Within ωB97M-V//r²SCAN+rVV10 with a CCSD(T) cluster correction, the ligand transfer F* + CF3COOH → CF3COO* + HF, which hands CF3COO to a top Si atom (originally bonded to 3 O and 1 F) on α-cristobalite SiO2(101) with 4.9 F per nm² (1.63 nm² cell) (remark: not checked against measurements) is found to have an adsorption energy before reaction (negative if bound) of -0.50 eV, a reaction energy (from the separated reactants to the separated products) of 0.51 eV, a reaction energy (from the separated reactants to the adsorbed products, before desorption) of 0.71 eV and a desorption energy of the gaseous product of -0.21 eV.
Within r²SCAN+rVV10, the etch step (*Ge)GeF3 + HCl(g) → *GeH + GeClF3(g) (HCl breaking the last Ge-Ge back bond; once the site has reacted with 2 HF) on H/Ge(111) at a coverage of one H on every top-layer Ge atom (in-plane cell area of 1.25 nm²) (remark: not checked against measurements) is found to have an adsorption energy before reaction (negative if bound) of -0.32 eV.
Within r²SCAN+rVV10, the etch step (*N)(*O)2Si(NH2) + HF(g) → (*O)2SiF(NH2) + *NH (HF breaking the Si-N back bond) on non-crystalline Si2N2O with functional groups at areal densities of 1.7 nm⁻² (NH2), 3.4 nm⁻² (OH) and 3.4 nm⁻² (NH) (attack on the 1.72 Å bond of the Si with pre-reaction bonds to O (1.63, 1.64 Å) and N (1.71, 1.72 Å), in a cell of 1.18 nm²) (remark: not checked against measurements; one patch of a glass that a learned potential made; one site of one small amorphous model; the surface is metastable, as it has a lower form) is found to have an adsorption energy before reaction (negative if bound) of -0.99 eV.
The reaction H2(g) + Cl* → H* + HCl(g) (exchange with a surface group; the molecule's H atom bonds to the surface group's Cl atom, and the rest of the molecule stays on the surface) at a surface Ga atom on otherwise clean GaSb(110) (a neighbouring Sb bears H, 1.58 nm² cell) was studied in RPBE//r²SCAN+rVV10 (remark: not checked against measurements), where its adsorption energy before reaction (negative if bound) equals 0.05 eV, its reaction energy (from the separated reactants to the separated products) equals 0.92 eV, its reaction energy (from the separated reactants to the adsorbed products, before desorption) equals 0.88 eV and its desorption energy of the gaseous product equals 0.04 eV.
The etch step (*Si)(*SiF)SiF2 + H2O(g) → (*Si)SiF2(OH) + *SiHF (H2O breaking the Si-Si chain bond; once the site has reacted with 1 F2) on F/Si(110) at a coverage of one F on every top-layer Si atom (in-plane cell area of 1.25 nm²) was studied in rev-vdW-DF2//r²SCAN+rVV10 (remark: not checked against measurements), where its adsorption energy before reaction (negative if bound) equals -0.46 eV, its reaction energy (from the separated reactants to the product) equals -0.70 eV and its reaction energy (from the separated reactants to the product, at the best site found) equals -0.74 eV.
Within HSE06-D3(BJ)//r²SCAN+rVV10 with a ωB97M-V cluster correction, the reaction N-H* + Al2Me6 → N-Al2Me5* + CH4 (first ligand exchange) on β-Si3N4(0001) with 6.0 NH2 and 6.0 NH per nm² (1.50 nm² cell) (remark: not checked against measurements; a bond of the adsorbed molecule has already changed) is found to have an adsorption energy before reaction (negative if bound) of -1.28 eV.
Within RPBE//r²SCAN+rVV10, the reaction Si-H* + ZnEt2 → Si-ZnEt* + C2H6 (ligand exchange on a hydrogen-ended surface) on 4H-SiC(0001) fully terminated by H on the top-layer Si atoms, one per atom (simulation cell of area 0.98 nm²) (remark: not checked against measurements; on the hexagonally stacked one of this polytype's two terraces) is found to have an adsorption energy before reaction (negative if bound) of 0.24 eV, a reaction energy (from the separated reactants to the separated products) of -0.55 eV, a reaction energy (from the separated reactants to the adsorbed products, before desorption) of -0.31 eV and a desorption energy of the gaseous product of -0.25 eV.
Within r²SCAN+rVV10, the ligand transfer F* + Sn(acac)2 → acac* + SnF(acac), which hands acac to a top Hf atom (originally bonded to 5 F and 1 O) on amorphous HfO2 with 6.7 F per nm² (1.19 nm² cell) (remark: not checked against measurements; one patch of a glass that a learned potential made; the surface is metastable, as it has a lower form) is found to have an adsorption energy before reaction (negative if bound) of -1.65 eV, a reaction energy (from the separated reactants to the separated products) of -0.67 eV, a reaction energy (from the separated reactants to the adsorbed products, before desorption) of -1.39 eV and a desorption energy of the gaseous product of 0.73 eV.
Within ωB97M-V//r²SCAN+rVV10, the reaction SiH4(g) → SiH3* + H* (dissociative adsorption) at two atoms of one trimer (bare As and bare As) on clean InAs(111)B-(2×2) surface (surface supercell of 1.92 nm²) (remark: not checked against measurements) is found to have an adsorption energy before reaction (negative if bound) of -0.36 eV.
The etch step (*Ge)2SiCl2 + Cl(g) → (*Ge)SiCl3 + *Ge• (Cl• breaking the Si-Ge back bond, from the Si side; once the site has reacted with 1 Cl2) on Si0.5Ge0.5(100)-2×1 capped with one Cl per dimer atom (Si site, starting bonds (Å): Cl 2.03, Cl 2.09, Ge 2.37, Ge 2.43, cell 1.22 nm²) was studied in rev-vdW-DF2//r²SCAN+rVV10 (remark: not checked against measurements; includes the strain of a crowded layer; one random arrangement of the alloy; without the halogen atom's spin-orbit coupling), where its adsorption energy before reaction (negative if bound) equals -0.59 eV.
The ligand transfer F* + BBr3 → Br* + BFBr2, which hands Br to a top Al atom (originally bonded to 2 O and 2 F) on fluorinated α-Al2O3 (0001) surface with an F coverage of 10.2 nm⁻² (cell area 1.37 nm²) was studied in HSE06-D3(BJ)//r²SCAN+rVV10 (remark: not checked against measurements; the starting site has a lower form), where its adsorption energy before reaction (negative if bound) equals -0.65 eV, its reaction energy (from the separated reactants to the separated products) equals -0.58 eV, its reaction energy (from the separated reactants to the adsorbed products, before desorption) equals -1.02 eV and its desorption energy of the gaseous product equals 0.44 eV.
The etch step ClF3(g) → ClF2 (on 1 O) + F (on 1 Sn) (ClF3 breaking its Cl-F bond) on bare rutile SnO2(110) (1.29 nm² cell) was studied in HSE06-D3(BJ)//r²SCAN+rVV10 (remark: not checked against measurements; sensitive to the slab's thickness), where its adsorption energy before reaction (negative if bound) equals -0.97 eV and its reaction energy (from the separated reactants to the product) equals -2.23 eV.
The reaction AsH2C(CH3)3(g) + Cl* → AsHC(CH3)3* + HCl(g) (exchange with a surface group; the molecule's H atom bonds to the surface group's Cl atom, and the rest of the molecule stays on the surface) at a surface In atom on otherwise clean InP(001)(2×4) terminated by heterodimers (an adjacent P capped with H, A_cell = 2.77 nm²) was studied in rev-vdW-DF2//r²SCAN+rVV10 (remark: not checked against measurements), where its adsorption energy before reaction (negative if bound) equals -0.79 eV, its reaction energy (from the separated reactants to the separated products) equals 0.89 eV, its reaction energy (from the separated reactants to the adsorbed products, before desorption) equals 0.71 eV and its desorption energy of the gaseous product equals 0.18 eV.
Within r²SCAN+rVV10, the reaction Zn(C2H5)2(g) → ZnC2H5* + C2H5* (dissociative adsorption; ZnC2H5 goes to the As atom and C2H5 to the Ga atom) at a threefold atom at the trench's edge and the dimer atom that it bears (bare Ga and bare As) on bare GaAs(001)-β2(2×4) (surface supercell of 2.55 nm²) (remark: not checked against measurements) is found to have an adsorption energy before reaction (negative if bound) of -1.07 eV and a reaction energy (from the separated reactants to the product) of -1.59 eV.
Within rev-vdW-DF2//r²SCAN+rVV10, the etch step *GaCl + Cl2(g) → *GaCl-Cl + Cl (on 1 P), where Cl is shared with Ga (Cl2 splitting its Cl-Cl bond; once the site has reacted with 1 Cl2) on unpassivated GaP(110) surface (in-plane cell area of 1.25 nm²) (remark: not checked against measurements) is found to have an adsorption energy before reaction (negative if bound) of -0.60 eV and a reaction energy (from the separated reactants to the product) of -2.03 eV.
The reaction O-InCl2* + H2O → O-InCl(OH)* + HCl (co-reactant's ligand exchange; following O-H* + InCl3 → O-InCl2* + HCl; the grafted In is bonded to one O and one OH of the surface) on bixbyite In2O3(111) with a bridging hydroxyl coverage of 3.4 OH/nm² (surface supercell of 1.78 nm²) was studied in rev-vdW-DF2//r²SCAN+rVV10 (remark: not checked against measurements), where its adsorption energy before reaction (negative if bound) equals -0.98 eV, its reaction energy (from the separated reactants to the separated products) equals 0.81 eV, its reaction energy (from the separated reactants to the adsorbed products, before desorption) equals 0.54 eV and its desorption energy of the gaseous product equals 0.28 eV.